First-principles data

HfRu2Se6 [Pnnm]; r2SCAN+rVV10; magnetic moment per atom: 0.00 μB per atom
Mg3Zn2O5 [Immm]; r2SCAN; average volume per atom: 9.5 Å^3/atom
Ca2La4Ni3N6 [Immm], double counting: fixed, bands: pbesol, kelvin: 600; PBEsol+DMFT at 600 K with no U on the anions and a fixed double counting; magnetic-ion contribution to the states at the poorer edge of the DMFT gap (0 if there is no gap or a wide band sets it): 0.00 %
CoRh3O6 [Pnma]; r2SCAN+U; average volume per atom: 10.7 Å^3/atom
zinc telluride [Im-3], start: HSE06; G₀W₀@HSE06; minimum direct G0W0 band gap (HSE06 starting point): 3.28 eV; difference between the lowest direct and fundamental band gaps (E_dir − Eg) from G₀W₀ on top of HSE06: 0.02 eV [expt.: ZnTe (zincblende, F-43m): band gap = 2.3 eV]
(0001) Ba5Sb3 surface [P6_3/mcm]; r2SCAN+rVV10; surface energy σ: 0.51 J/m^2
Tl4ScOsO4F4 [Cmmm]; r2SCAN+rVV10; average volume per atom: 16.6 Å^3/atom
Sr4CaSi2 [C2/m]; PET-OMat, harmonic, on a structure that the potential relaxed and DFT didn't; lowest Γ-point optical phonon frequency from a machine-learned potential (negative if imaginary): 14 cm-1; ω_max(Γ) (MLIP, no LO-TO splitting): 239 cm-1; lowest cell-doubling zone-boundary phonon frequency (MLIP, imaginary modes shown as negative): -12 cm-1; imaginary soft-mode frequency from an ML potential (most negative value, 0 if none): -12 cm-1; MLIP maximum phonon frequency: 252 cm-1
BePdW2O8 [P42/m]; HSE06; calculated band-gap energy: 3.66 eV
Sc16RuGa6Al9 [Fm-3m]; r2SCAN; modulus of elasticity in shear: 43 GPa; Young's modulus: 110 GPa
VSnAs2 [Cm]; r2SCAN+rVV10; maximum local magnetic moment: 1.79 μ_B; magnetization: 0.00 T; magnitude of the spin polarisation P at the Fermi energy: 0.00 %; E(lowest non-FM order) − E(FM): -15 meV per magnetic atom
TiGeMoS4 [P-1]; r2SCAN+rVV10; calculated density: 4.07 g/cm^3; energy relative to competing phases: 151 meV/atom; energy of cohesion: 4.82 eV atom⁻¹
Y2Ge [I4/mcm]; r2SCAN (remark: the magnetic order is undecided); maximum local magnetic moment: 0.37 μ_B; magnetization: 0.29 T; magnitude of the spin polarisation P at the Fermi energy: 3 %
Au4PCl [P-3]; r2SCAN+rVV10; average volume per atom: 20.1 Å^3/atom
Ca2CoH4 [I4/mmm]; r2SCAN; calculated density: 2.70 g/cm^3; energy of cohesion: 3.06 eV atom⁻¹; density of states at the Fermi level: 0.122 per eV per atom
WNiB [P-62m]; r2SCAN; B0: 333 GPa
Zr7NbCoPd8Pb8 [R3m]; r2SCAN (remark: the magnetic order is undecided); maximum local magnetic moment: 1.84 μ_B; magnetization: 0.04 T; magnitude of the spin polarisation P at the Fermi energy: 2 %; E(lowest non-FM order) − E(FM): -0.8 meV per magnetic atom
Sr2ZrSe4 [Pbcn]; r2SCAN; average volume per atom: 28.4 Å^3/atom
KMgAlIrO6 [P312]; HSE06; calculated band-gap energy: 1.98 eV
ScIr3B2 [P6/mmm]; r2SCAN; average volume per atom: 12.8 Å^3/atom
La2VTe5 [P-1]; r2SCAN+rVV10; maximum local magnetic moment: 2.44 μ_B; magnetization: 0.00 T; magnitude of the spin polarisation P at the Fermi energy: 36 %; E(lowest non-FM order) − E(FM): -23 meV per magnetic atom
Ba2Nb2O5 [I4/mmm]; r2SCAN; average volume per atom: 15.4 Å^3/atom
RbMgNbO4 [Pna2_1]; r2SCAN; average volume per atom: 18.6 Å^3/atom
LiMgMn2Ge2 [P4mm]; r2SCAN; average volume per atom: 17.1 Å^3/atom